Task: estimate the rev-vdW-DF2 result for an ordered monolayer of the alcohol C4H10O (R-OH → RO* + ½ H2, R = butyl) on clean ruthenium (0001) surface (packing density 5.29 molecules/nm², 1 per supercell) (remark: this kind of calculation missed its lab check; such changes were mostly too negative).
Answer: change in work function on coating -2.23 eV

Q: What does r2SCAN give for the B_{Ga}–As_{N} pair in wurtzite GaN (charge state 0) (remark: such values missed their lab check)?
A: The initial-state N 1s binding-energy shift from the perfect crystal (mean over 3 atoms 2.1 Å from the defect's centre) is 0.25 eV and the initial-state N 1s binding-energy shift from the perfect crystal (one atom 3.2 Å from the defect's centre) is -0.17 eV.

Q: What does LAK ΔSCF on r2SCAN geometries give for a W atom (bonded to 2 O at 2.25 to 2.33 Å and 6 W at 2.59 to 3.26 Å; in the electrode's outer plane) in a stack of amorphous Al2O3 between W(110) electrodes with 6.2 more O per nm² (remark: atoms' shifts narrowly missed their lab check; one small model of the interface; the stack has a lower, rebuilt form)?
A: The core-level W 4f7/2 binding energy (from the Fermi level, calibrated to one measured line) is 31.31 eV and the core-level W 4f binding-energy shift (relative to the mean line inside the electrode) is 0.12 eV.

Task: estimate the ωB97M-V/SMD//B3LYP-D4 result for the aqueous oxidation of the Si-H bond of SiH3-H by H2O2 (3 further explicit waters, etchant at 1 mol/L, one-step oxidation) (remark: this method missed its lab check).
Answer: electronic energy of the reactant complex relative to the separated reactants -10.9 kJ/mol, electronic energy of the transition state relative to the separated reactants (Si-O forms, H-O forms, Si-H breaks and O-O breaks) 102.9 kJ/mol and electronic energy of the product complex relative to the separated reactants -444.5 kJ/mol

Q: What does LAK give for FeAl6 (space group Cmcm, orthorhombic) (r²SCAN meta-GGA geometry, axes labelled c, a, b from longest to shortest)?
A: The mean Fermi velocity is 5.00 ×10⁵ m/s.

Task: estimate the rev-vdW-DF2 result for one W atom on suspended single-layer 1H-TaS2 containing one Ta vacancy (remark: not checked against measurements; the atom falls into the opening, which then holds it; a hop in from further out wasn't calculated; leaving the opening costs more).
Answer: barrier to pass through the sheet from where it lands 0.00 eV

Task: estimate the harmonic transition-state theory on RPBE//rev-vdW-DF2 result for the reaction Ni(Me-amd)* → Ni* + Me-amd* on Ni/Si-terminated NiSi(111) (Me-amd: N,N'-dimethylacetamidinate).
Answer: log10 of the forward rate constant in s⁻¹ (200 °C) 4.7, log10 of the forward rate constant in s⁻¹ (300 °C) 6.0, log10 of the forward rate constant in s⁻¹ (400 °C) 6.9 and log10 of the backward rate constant in s⁻¹ (300 °C, per site at unit coverages) 8.1

Q: What does PBEsol on rescaled r2SCAN geometries give for the Ru-H pair (Ru on Al's site and interstitial H) in Al (space group Fm-3m) (108-site supercell, 1.68 Å apart, sharing 4 host neighbours, H beside 5 Al) (remark: not checked against measurements; takes r2SCAN's k-mesh correction, which is too large for this functional)?
A: The binding energy (positive if they attract) is 0.011 eV.

Task: estimate the r2SCAN+rVV10 result for the reaction GeH3Cl(g) → GeH3* + Cl* (dissociative adsorption; the two halves go to facing atoms of two dimer rows) at whichever two nearby dimer atoms give the lowest path (bare Si and bare Si) on bare silicon (001) wafer surface, 2×1 reconstructed (2.36 nm² slab cell) (remark: not checked against measurements; a state with two lone dangling bonds may have a lower, spin-polarized form).
Answer: reaction energy (from the separated reactants to the product) -2.49 eV

Task: estimate the harmonic transition-state theory on rev-vdW-DF2 result for CH2C(C)NH2_ads → CH2CC_ads + NH2_ads on Mo2N(001) (β phase, Mo/N surface termination) (remark: this method missed its lab check on barriers; the program warned about an electronic state).
Answer: log10 of the forward rate constant in s⁻¹ (200 °C) 3.4, log10 of the forward rate constant in s⁻¹ (300 °C) 5.3, log10 of the forward rate constant in s⁻¹ (400 °C) 6.6 and log10 of the backward rate constant in s⁻¹ (300 °C, per site at unit coverages) 1.1

Q: What does r2SCAN+rVV10 give for Pca2₁ HfO2 with 6.25% Nd on cation sites, compensated by vacancies on 1.56% of O sites ((111) film, biaxial strain ε = -2%, one quasi-random cation arrangement in a Hf30Nd2O63 cell) (remark: not checked against measurements)?
A: The lattice constant a is 5.211 Å, the lattice constant b is 5.016 Å and the lattice constant c is 5.071 Å.

Task: estimate the harmonic transition-state theory on rev-vdW-DF2 result for the cleavage of adsorbed SiCl2N(C(CH3)(NCH3))(CH3) into surface-bound N,N'-dimethylacetamidinate and SiCl2 on the silicon-terminated (011) face of IrSi (axes chosen so that b < a < c) (Me-amd: N,N'-dimethylacetamidinate) (remark: this method missed its lab check on barriers).
Answer: log10 of the forward rate constant in s⁻¹ (200 °C) 5.9, log10 of the forward rate constant in s⁻¹ (300 °C) 6.9, log10 of the forward rate constant in s⁻¹ (400 °C) 7.5 and log10 of the backward rate constant in s⁻¹ (300 °C, per site at unit coverages) 4.8

Task: estimate the r2SCAN result for a-Al2O3/a-InGa3Zn2O8 interface with a nearby oxygen vacancy (0.4 Å into the amorphous Al2O3 from interface 2, total charge +1, reaction: H in the O vacancy → the vacancy + H on a nearby anion) (remark: one path at one site in one model; not checked against measurements).
Answer: forward barrier 1.78 eV

Task: estimate the a collision-limit estimate on PBE0-D3(BJ) with Lindemann falloff result for the gas-phase reaction AlH2Cl → AlH2 + Cl (remark: not checked against measurements).
Answer: log10 of an upper bound on the rate constant in s⁻¹ (300 °C, in 100 Pa of N2) -31.7

Q: What does r2SCAN ΔSCF give for an In atom (neighbours O at 2.06, 2.09, 2.09 and 2.13 Å; nearest metal Zn at 3.20 Å; 2.48 Å from the defect) at an O vacancy (charge +2; the missing O was bonded to 1 In, 1 Ga and 1 Zn; nearest metals Zn at 2.1 Å, Ga at 2.4 Å, In at 2.5 Å, In at 3.0 Å and Zn at 3.0 Å) in non-crystalline In–Ga–Zn oxide with [In]:[Ga]:[Zn] = 4:2:3 (remark: not checked against measurements; a learned potential made the glass; without the cell's charged background, about 0.2 eV higher per unit of positive charge)?
A: The core-level In 3d binding-energy shift (relative to its element's mean in the defect-free film) is 0.55 eV.

Task: estimate the rev-vdW-DF2 on r2SCAN+rVV10 geometries result for single Pd atom on unsupported 1H-phase MoS2 monolayer with one substitutional O at an upper-face S site (remark: the same calculation in r2SCAN+rVV10 missed its lab check).
Answer: binding energy (at its deepest site, against the free atom, positive if bound) 2.35 eV and energy relative to an adatom on the pristine sheet (at its deepest site) -0.01 eV

Task: estimate the HSE06 on r2SCAN+rVV10 geometries result for polar orthorhombic (Pca2_1) HfO2, Y on 6.25% of cation sites, Ce on 3.12% of cation sites, compensating O vacancies on 1.56% of O sites (zero stress, one Hf29Y2CeO63 SQS supercell, coherent switching path through the t-phase) (remark: not checked against measurements).
Answer: switching barrier 59.6 meV per formula unit

Task: estimate the B3LYP-D4/C-PCM result for Si–C bond cleavage by H3PO4 in the low-k organosilicate cluster model Si(OSiH3)3-CH3 in aqueous solution (reactants plus 3 explicit H2O, etchant conc. 1 M, direct non-adduct route) (remark: this method missed its lab check).
Answer: Gibbs energy rise at 25 °C (between the two points that set ωB97M-V's barrier) 203.0 kJ/mol

Q: What does LAK on r2SCAN geometries give for a Ga atom (bonded to 4 O at 1.83 to 1.98 Å) in non-crystalline In–Ga–Zn oxide with [In]:[Ga]:[Zn] = 4:1:1 (defect-free quenched configuration #4) (remark: such values missed their lab check; a learned potential made the glass)?
A: The quadrupole coupling C_Q of ⁷¹Ga is -25.1 MHz.

Q: What does PBE0-D3(BJ)/SMD//B3LYP-D4 give for the rupture of the Ge–H bond in GeH(GeH3)(OH)-H (a cluster representing germanium) on reaction with OH⁻ in aqueous medium (3 additional explicit water molecules, 1 M etchant, associative pathway, not the lowest path found) (remark: this method missed its lab check; ωB97M-V's barriers for Ge and SiGe are far above those from measured etch rates)?
A: The Gibbs energy barrier at 25 °C (largest rise from the reactants or any minimum reached first) is 108.2 kJ/mol.

Task: estimate the r2SCAN on HSE06 geometries result for C on O's site next to a vacancy of O in bixbyite In2O3 (space group Ia-3) (charge +1, spin 1/2, about C1 symmetry, nucleus: In with 5 O at 2.12 to 2.23 Å and 1 C at 2.45 Å, 2.45 Å from the atom with the most spin) (remark: this charge is never the stable one; the isotropic part lacks core polarization).
Answer: isotropic ¹¹⁵In hyperfine coupling a 270 MHz and axial ¹¹⁵In hyperfine coupling b (A∥ = a + 2b) 33.8 MHz

Task: estimate the r2SCAN result for the F_{O}–C_{O} pair in ordered Hf0.5Zr0.5O2 (space group Pc, monoclinic) (polar orthorhombic phase, Hf and Zr in alternate (001) planes, charge -1, on the O site with 2 Hf at 2.12 to 2.24 Å and 2 Zr at 2.15 to 2.26 Å and the O site with 2 Zr at 2.03 to 2.16 Å and 1 Hf at 2.13 Å, atom: F with 2 Zr at 2.09 to 2.37 Å, 1 Hf at 2.27 Å, 1 C at 2.59 Å and 3 O at 2.66 to 2.69 Å, part of the defect).
Answer: Bader charge of F (ground state) -0.81 e

Q: What does B3LYP-D4/C-PCM give for the Si–H oxidation reaction between Si(OH)2F-H and CH3C(O)OOH in water (stepwise oxidation mechanism, 3 additional explicit waters, etchant concentration 1 mol/L) (remark: this method missed its lab check)?
A: The Gibbs energy rise at 25 °C (between the two points that set ωB97M-V's barrier) is 66.6 kJ/mol.

Task: estimate the r2SCAN+rVV10 result for the reaction Si-CH3 + HF → Si-F + CH4 of one molecule with one Si-CH3 bond in organosilicate glass (SiCOH) with one methyl group to each Si (modelled as Si22C22O33H66) (at one 1.85 Å bond picked for a low product, with the attacked Si bonded to 3 O and 1 C, and the leaving C to 3 H and 1 Si at angles of 110°, 110° and 113° to the bond) (remark: this method missed its lab check on reaction energies; the glass is a bond-switching model).
Answer: reaction energy (from the free gas and the empty glass, with the by-product removed to the gas, negative if favourable) -1.73 eV